Simulation summary

Ag3Ho2CsTe5 in #63 was studied in r²SCAN+rVV10, where its rms displacement along one axis at 298 K (Cs) equals 0.140 Å, its rms displacement along one axis at 298 K (Ag) equals 0.151 Å, its rms displacement along one axis at 298 K (Ho) equals 0.112 Å and its rms displacement along one axis at 298 K (Te) equals 0.112 Å.
YbHCl in P4/nmm (at 300 K) was studied in r2SCAN, where its cubic forces at classical thermal displacements percent of harmonic equals 19, its four phonon percent of heat carrying phonons scattering equals 8 and its tunnelling percent of conductivity equals 2.
Sn2TeSe6 in #12 was studied in HSE06 + spin-orbit coupling, where its undoped carriers of each sign (300 K) equals 2.5e+14 per cm³, its undoped carriers of each sign (600 K) equals 2.3e+17 per cm³ and its undoped carriers of each sign (900 K) equals 3.1e+18 per cm³.
Conduction electrons in BiB4O9H3 in #2 was studied in r²SCAN + spin-orbit coupling (remark: The electrons are so heavy that they may hop rather than move in bands, which the calculation assumes), where its Seebeck coefficient at 300 K (doping 1e+18 per cm³) equals -677 μV/K, its Seebeck coefficient at 300 K (doping 1e+19 per cm³) equals -479 μV/K, its Seebeck coefficient at 300 K (doping 1e+20 per cm³) equals -283 μV/K and its Seebeck coefficient at 300 K (doping 1e+21 per cm³) equals -100 μV/K.
Mobile holes (h⁺) in HgSO4 in #31 was studied in HSE06 + spin-orbit coupling, where its Seebeck coefficient at 900 K (doping 1e+18 per cm³) equals 806 μV/K, its Seebeck coefficient at 900 K (doping 1e+19 per cm³) equals 608 μV/K, its Seebeck coefficient at 900 K (doping 1e+20 per cm³) equals 410 μV/K and its Seebeck coefficient at 900 K (doping 1e+21 per cm³) equals 212 μV/K.
FeBi3O6 in #36 was studied in r²SCAN+U and HSE06 (remark: has imaginary modes), where its electronic permittivity equals 5.64, its refractive index equals 2.37, its birefringence equals 0.091, its reflectance below the gap equals 0.166, its electronic polarisability equals 22.4 Å³ per formula unit and its highest polar longitudinal frequency equals 675 cm-1.
Mobile holes (h⁺) in Pt4SrAs6 in #15 was studied in HSE06 + spin-orbit coupling, where its Seebeck coefficient at 900 K (doping 1e+18 per cm³) equals -22 μV/K, its Seebeck coefficient at 900 K (doping 1e+19 per cm³) equals 285 μV/K, its Seebeck coefficient at 900 K (doping 1e+20 per cm³) equals 270 μV/K and its Seebeck coefficient at 900 K (doping 1e+21 per cm³) equals 97 μV/K.
Within r2SCAN, Hf3Ba4O10 in #139 (T = 600 K) is found to have a lattice thermal conductivity of 2.4 W/(m K), an isotopically pure lattice thermal conductivity of 2.4 W/(m K), a lattice thermal conductivity in 100 nm grains of 2.1 W/(m K), a lattice thermal diffusivity of 0.96 mm²/s, an isochoric heat capacity of 2.55 MJ/(m³ K) and a heat capacity weighted anharmonic linewidth percent of frequency of 6.1.
ordered Mg0.5Zn0.5Te in #31 (T = 300 K) was studied in r²SCAN+rVV10, where its lattice thermal conductivity (a) equals 12 W/(m K), its lattice thermal conductivity (b) equals 10 W/(m K) and its lattice thermal conductivity (c) equals 10 W/(m K).
Within r²SCAN+U, ZnCo3O7 in R-3 (at 600 K) is found to have a median speed (heat carriers along the best direction) of 3.3 km/s and a median lifetime (heat carriers along the best direction) of 8.9 ps.
Within PBEsol + spin-orbit coupling, TiP-type HfAs in P63/mmc is found to have an electron phonon coupling lambda of 0.19, a three lowest branches share of lambda of 21 %, a superconducting temperature of 0.00 K, a superconducting temperature anisotropic of 0.00 K, a Sommerfeld coefficient with phonon enhancement of 1.4 mJ/(K² mol of formula units) and a states of both spins at Fermi level of 0.25 per eV per atom.
SnCdAg2Se2S2 in #5 was studied in r²SCAN and r²SCAN+rVV10, where its highest polar longitudinal frequency equals 349 cm-1.